Q: What does DFT-r2SCAN give for ScSnH (space group Pnma) (temperature: 300)?
A: The fractional four-phonon contribution to the inverse lifetime of heat-carrying phonons at 300 K from Boltzmann transport theory at the r2SCAN level is 7.0 % and the cutoff MFP giving half of the total lattice thermal conductivity at 300 K by the BTE with the r2SCAN meta-GGA is 11.7 nm.

Q: What does DFT-r2SCAN give for Ba1 O6 W2 (space group Cmcm, orthorhombic) (temperature: 300)?
A: The fractional four-phonon contribution to the inverse lifetime of heat-carrying phonons at 300 K from Boltzmann transport theory at the r2SCAN level is 5.8 % and the cutoff MFP giving half of the total lattice thermal conductivity at 300 K by the BTE with the r2SCAN meta-GGA is 19.5 nm.

Q: What does DFT-r2SCAN give for Cr2UO6 (space group P-31m) (temperature: 300, grain: 20)?
A: The fractional four-phonon contribution to the inverse lifetime of heat-carrying phonons at 300 K from Boltzmann transport theory at the r2SCAN level is 2.0 % and the cutoff MFP giving half of the total lattice thermal conductivity at 300 K by the BTE with the r2SCAN meta-GGA is 94.4 nm.

Task: estimate the DFT-r2SCAN result for Bi1 Cu3 Se4 (space group Cm, monoclinic) (temperature: 300).
Answer: fractional four-phonon contribution to the inverse lifetime of heat-carrying phonons at 300 K from Boltzmann transport theory at the r2SCAN level 12.6 % and cutoff MFP giving half of the total lattice thermal conductivity at 300 K by the BTE with the r2SCAN meta-GGA 18.3 nm

Task: estimate the DFT-r2SCAN result for O6 Pb2 Pt1 (space group Pnnm, orthorhombic) (temperature: 300).
Answer: fractional four-phonon contribution to the inverse lifetime of heat-carrying phonons at 300 K from Boltzmann transport theory at the r2SCAN level 8.6 % and cutoff MFP giving half of the total lattice thermal conductivity at 300 K by the BTE with the r2SCAN meta-GGA 27.9 nm

Task: estimate the r²SCAN+rVV10 result for Ge1 In1 Te1 (space group R-3m, rhombohedral) (temperature: 300, grain: 1).
Answer: fractional four-phonon contribution to the inverse lifetime of heat-carrying phonons at 300 K from Boltzmann transport theory at the r2SCAN level 17.2 % and cutoff MFP giving half of the total lattice thermal conductivity at 300 K by the BTE with the r2SCAN meta-GGA 85.6 nm

Q: What does r²SCAN+rVV10 give for Si2Te (space group P2/c) (temperature: 300)?
A: The fractional four-phonon contribution to the inverse lifetime of heat-carrying phonons at 300 K from Boltzmann transport theory at the r2SCAN level is 13.0 % and the cutoff MFP giving half of the total lattice thermal conductivity at 300 K by the BTE with the r2SCAN meta-GGA is 25.4 nm.

Task: estimate the r²SCAN+rVV10 result for S1 Te1 Zr1 (space group P-3m1, trigonal) (temperature: 300).
Answer: fractional four-phonon contribution to the inverse lifetime of heat-carrying phonons at 300 K from Boltzmann transport theory at the r2SCAN level 5.3 % and cutoff MFP giving half of the total lattice thermal conductivity at 300 K by the BTE with the r2SCAN meta-GGA 51.6 nm

Task: estimate the DFT-r2SCAN result for GdScO3 (space group P63cm) (temperature: 300, grain: 20).
Answer: fractional four-phonon contribution to the inverse lifetime of heat-carrying phonons at 300 K from Boltzmann transport theory at the r2SCAN level 3.4 % and cutoff MFP giving half of the total lattice thermal conductivity at 300 K by the BTE with the r2SCAN meta-GGA 86.8 nm

Task: estimate the DFT-r2SCAN result for Al7 Mg6 (space group R-3m, rhombohedral) (temperature: 300).
Answer: fractional four-phonon contribution to the inverse lifetime of heat-carrying phonons at 300 K from Boltzmann transport theory at the r2SCAN level 9.1 % and cutoff MFP giving half of the total lattice thermal conductivity at 300 K by the BTE with the r2SCAN meta-GGA 9.6 nm

Task: estimate the DFT-r2SCAN result for Pt2 Se3 (space group C2/m, monoclinic) (temperature: 300).
Answer: fractional four-phonon contribution to the inverse lifetime of heat-carrying phonons at 300 K from Boltzmann transport theory at the r2SCAN level 10.2 % and cutoff MFP giving half of the total lattice thermal conductivity at 300 K by the BTE with the r2SCAN meta-GGA 8.2 nm

Q: What does DFT-r2SCAN give for In3 S6 Sc1 (space group I4_1/amd, tetragonal) (temperature: 300)?
A: The fractional four-phonon contribution to the inverse lifetime of heat-carrying phonons at 300 K from Boltzmann transport theory at the r2SCAN level is 7.0 % and the cutoff MFP giving half of the total lattice thermal conductivity at 300 K by the BTE with the r2SCAN meta-GGA is 71.2 nm.

Q: What does DFT-r2SCAN give for Mn5PdS8 (space group C2/m) (temperature: 300)?
A: The fractional four-phonon contribution to the inverse lifetime of heat-carrying phonons at 300 K from Boltzmann transport theory at the r2SCAN level is 5.0 % and the cutoff MFP giving half of the total lattice thermal conductivity at 300 K by the BTE with the r2SCAN meta-GGA is 61.3 nm.

Q: What does DFT-r2SCAN give for Sn2 Te5 (space group C2/m, monoclinic) (temperature: 300)?
A: The fractional four-phonon contribution to the inverse lifetime of heat-carrying phonons at 300 K from Boltzmann transport theory at the r2SCAN level is 10.3 % and the cutoff MFP giving half of the total lattice thermal conductivity at 300 K by the BTE with the r2SCAN meta-GGA is 7.9 nm.

Task: estimate the DFT-r2SCAN result for Y3In5O12 (space group Ia-3d).
Answer: fractional four-phonon contribution to the inverse lifetime of heat-carrying phonons at 300 K from Boltzmann transport theory at the r2SCAN level 5.0 %

Task: estimate the DFT-r2SCAN result for O1 V8 (space group I4/mmm, tetragonal) (temperature: 300).
Answer: fractional four-phonon contribution to the inverse lifetime of heat-carrying phonons at 300 K from Boltzmann transport theory at the r2SCAN level 8.1 % and cutoff MFP giving half of the total lattice thermal conductivity at 300 K by the BTE with the r2SCAN meta-GGA 68.9 nm

Q: What does r²SCAN+rVV10 give for Ag1 As1 Cu2 Te4 (space group I-4, tetragonal) (temperature: 300)?
A: The fractional four-phonon contribution to the inverse lifetime of heat-carrying phonons at 300 K from Boltzmann transport theory at the r2SCAN level is 18.3 % and the cutoff MFP giving half of the total lattice thermal conductivity at 300 K by the BTE with the r2SCAN meta-GGA is 36.8 nm.

Task: estimate the DFT-r2SCAN result for O4 Pm2 Se1 Si1 (space group Pbcm, orthorhombic) (temperature: 300).
Answer: fractional four-phonon contribution to the inverse lifetime of heat-carrying phonons at 300 K from Boltzmann transport theory at the r2SCAN level 4.7 % and cutoff MFP giving half of the total lattice thermal conductivity at 300 K by the BTE with the r2SCAN meta-GGA 13.6 nm

Task: estimate the r²SCAN+rVV10 result for Ge2 Te3 (space group R-3m, rhombohedral) (temperature: 300).
Answer: fractional four-phonon contribution to the inverse lifetime of heat-carrying phonons at 300 K from Boltzmann transport theory at the r2SCAN level 8.0 % and cutoff MFP giving half of the total lattice thermal conductivity at 300 K by the BTE with the r2SCAN meta-GGA 10.8 nm